Computed values

Cu2FeSiSe4 (Fmm2), neutral antisite copper on the iron sublattice (Cu(Fe)), supercell size: 32 atoms by vdW-DF2 (remark: doubtful: the moment doesn't fit the electron count, so bands are partly filled on this k-mesh) => net spin magnetization integrated over the cell 3.288 μ_B, maximum atom-resolved spin moment 2.940 μ_B
Sc2VIr5B2 (P4/mbm), substitutional carbon impurity at the boron site (C(B)), on 1 of 8 sublattice sites by DFT-PBEsol (remark: doubtful) => net spin magnetization integrated over the cell 1.888 μ_B
ordered Zr0.5Ti0.5I2, neutral zirconium vacancy (V(Zr)) in a sheet, supercell size: 36 atoms by r2SCAN+D3(BJ)-ATM => net spin magnetization integrated over the cell 2 μ_B, maximum atom-resolved spin moment 1.109 μ_B
alpha-nickel molybdate, substitutional rhenium impurity at the molybdenum site (Re(Mo)) (site 2 of 2), on 1 of 4 sublattice sites by DFT-PBEsol => net spin magnetization integrated over the cell 7 μ_B, maximum atom-resolved spin moment 1.477 μ_B
K5PdO2Br (P4/mmm), substitutional calcium impurity at the potassium site (Ca(K)) (10-fold site), on 1 of 20 sublattice sites by DFT (r2SCAN) (remark: doubtful) => net spin magnetization integrated over the cell 0.908 μ_B
cubic perovskite strontium metasilicate, substitutional copper impurity at the silicon site (Cu(Si)), on 1 of 8 sublattice sites by AM05 (remark: doubtful: the moment doesn't fit the electron count, so bands are partly filled on this k-mesh) => net spin magnetization integrated over the cell 2.072 μ_B, maximum atom-resolved spin moment 0.837 μ_B
ScZnVO4 (Imma), substitutional nitrogen impurity at the oxygen site (N(O)) (next to 2 Sc, 1 V and 1 Zn), on 1 of 16 sublattice sites by hybrid DFT (HSE06) => net spin magnetization integrated over the cell 7 μ_B, maximum atom-resolved spin moment 1.843 μ_B
stannite Cu2HgGeS4, substitutional palladium impurity at the copper site (Pd(Cu)), on 1 of 8 sublattice sites by AM05 (remark: doubtful) => net spin magnetization integrated over the cell 0.365 μ_B, maximum atom-resolved spin moment 0.151 μ_B